α-cristobalite SiO2(101) at a hydroxyl coverage of 4.9 nm⁻² (one OH per silanol Si), reaction O-H* + BCl3 + NMe3 → O-BCl2* + NMe3·HCl (first ligand exchange), in-plane supercell area of 1.63 nm²
functional: transition-state theory on r²SCAN+rVV10
remark: this method missed its lab check on barriers; a higher saddle may lie on the way; other bonds change too
log10 of the rate constant of crossing the barrier in s⁻¹ (from the adsorbed state, 100 °C): 3.1
log10 of the rate constant of crossing the barrier in s⁻¹ (from the adsorbed state, 200 °C): 5.5
log10 of the rate constant of crossing the barrier in s⁻¹ (from the adsorbed state, 300 °C): 7.1
log10 of the rate constant of crossing the barrier in s⁻¹ (from the adsorbed state, 400 °C): 8.2